Simulation summary

Task: estimate the r²SCANh result for triclinic Cd₄Ag₇LiSi₄S₁₆ [P1].
Answer: formation energy from the elements -0.68 eV/atom

Task: estimate the HSE06 result for orthorhombic LaFeO3 [Pnma].
Answer: magnetic moment 0.00 μB/atom
Measurements on LaFeO3 (Pnma) find a saturation moment per atom of 0.0088 μB (orthorhombic perovskite, single crystal, in a saturating field, weak ferromagnetic moment of canted antiferromagnet).

Task: estimate the r2SCAN result for orthorhombic GaFeZnO₄ [Imma].
Answer: bulk elastic modulus 190 GPa

Task: estimate the r²SCAN+rVV10 result for Pt2HgBi [P-6m2].
Answer: bulk elastic modulus 130 GPa

Task: estimate the r²SCAN+rVV10 result for tetragonal Nb₅Si₃ (pentaniobium trisilicide) [I4/mcm].
Answer: calculated band gap 0.00 eV
In experiments on it, the band gap is 0 eV (metallic, no gap).

Q: What does B3LYP give for monoclinic Zn₁₆Mg₇CaAs₁₆ [C2/m]?
A: The calculated density is 5.00 g cm⁻³ and the energy relative to the most stable decomposition products is 47 meV atom⁻¹.

Task: estimate the r2SCAN result for the (010) surface of Sc2SiAs [Cmcm].
Answer: E_surf 0.80 J/m²

Task: estimate the r2SCAN result for Ti8W2Os [C2/m].
Answer: equilibrium crystal shape (ECS) flatness 1.01, fraction of the Wulff shape covered by the predominant {hkl} family 16.8 %, weighted surface energy of the Wulff shape 2.25 J/m² and formation energy E_f of 5 nm NPs 0.144 eV/atom

Q: What does r2SCAN give for tetragonal HgPt₅P [P4/mmm]?
A: The magnetic moment is 0.00 μB/atom.

Q: What does r2SCAN give for monoclinic V₃Sc₂O₈ [C2/m]?
A: The calculated band gap is 0.00 eV.

Q: What does vdW-DF-cx give for triclinic SbTeS₂ [P1]?
A: The formation energy from the elements is -0.08 eV/atom.

Q: What does r²SCAN+U give for monoclinic CrSrTeO₆ [C2]?
A: The formation energy from the elements is -2.09 eV/atom.